1. Cu<sub>2</sub>CdSiTe<sub>2</sub>Se<sub>2</sub> (Fmm2, orthorhombic): r2SCAN with spin–orbit coupling valence split off energy 0.30 eV, valence spin splitting 5 meV, valence spin splitting coefficient α 0.44 eV Å, conduction spin splitting 8 meV, conduction spin splitting coefficient α 0.52 eV Å